DFT results

A native B interstitial in chalcopyrite CuBS2 was studied in r2SCAN with HSE06 band edges (remark: further charges may be stable), where its transition level above valence band (+1/-1) equals 1.67 eV and its transition level below conduction band (+1/-1) equals 1.09 eV. Within HSE06 hybrid DFT, Nb on Hf's site in Tl2HfSe3 [P21/m] is found to have a transition level above valence band (+1/0) of 0.11 eV, a transition level below conduction band (+1/0) of 0.91 eV, a transition level above valence band (0/-1) of 0.65 eV and a transition level below conduction band (0/-1) of 0.38 eV. Within HSE06 hybrid DFT, Mo on V's site in BiZn2VO6 [P-1] is found to have a transition level above valence band (0/-1) of 3.37 eV and a transition level below conduction band (0/-1) of 0.68 eV. Within r2SCAN with HSE06 band edges, a substitutional P impurity at the Si site in orthorhombic Mg2SiO4 (magnesium orthosilicate) [#36] is found to have a transition level above valence band (+1/-1) of 4.64 eV and a transition level below conduction band (+1/-1) of 2.10 eV. Within r2SCAN with HSE06 band edges, V on Zr's site in BaZr(BO3)2 [R-3] is found to have a transition level above valence band (+1/0) of 2.13 eV, a transition level below conduction band (+1/0) of 3.93 eV, a transition level above valence band (0/-1) of 3.25 eV, a transition level below conduction band (0/-1) of 2.80 eV, a transition level above valence band (-1/-2) of 4.88 eV and a transition level below conduction band (-1/-2) of 1.17 eV. Se vacancy in AgCuGa2Te2Se2 [C2] was studied in DD-RSH-CAM, where its transition level above valence band (+2/0) equals 0.22 eV, its transition level below conduction band (+2/0) equals 1.31 eV, its transition level above valence band (0/-1) equals 1.23 eV, its transition level below conduction band (0/-1) equals 0.30 eV, its transition level above valence band (-1/-2) equals 1.42 eV and its transition level below conduction band (-1/-2) equals 0.12 eV. N on O's site in Sr4CaO5 [I4/m] (site 2b at 0 0 0.5) was studied in HSE06 hybrid DFT, where its transition level above valence band (0/-1) equals 2.56 eV and its transition level below conduction band (0/-1) equals 2.32 eV. A substitutional O impurity at the Sb site in hexagonal BaAgSb [#194] was studied in HSE06 hybrid DFT, where its transition level above valence band (0/-1) equals 0.00 eV and its transition level below conduction band (0/-1) equals 0.51 eV. Within HSE06 hybrid DFT, a Mg-site vacancy in monoclinic Mg2TeSe [#8] (at (0.23, 0, 0.74), Wyckoff 2a) (remark: further charges may be stable) is found to have a transition level above valence band (+2/0) of 0.63 eV, a transition level below conduction band (+2/0) of 2.39 eV, a transition level above valence band (0/-1) of 1.07 eV and a transition level below conduction band (0/-1) of 1.94 eV. A substitutional Cr impurity at the Sn site in rutile stannic oxide was studied in r2SCAN with HSE06 band edges (remark: this method failed its lab check on such levels), where its transition level above valence band (+2/+1) equals 0.19 eV. Within HSE06 hybrid DFT, B on Ge's site in SrMgGe [Pnma] is found to have a transition level above valence band (0/-1) of 0.00 eV and a transition level below conduction band (0/-1) of 0.39 eV. A substitutional Mg impurity at the Cu site in I-copper tungsten sulfide [#121] was studied in r2SCAN+rVV10 with HSE06 band edges, where its transition level above valence band (0/-1) equals 2.25 eV and its transition level below conduction band (0/-1) equals 0.08 eV.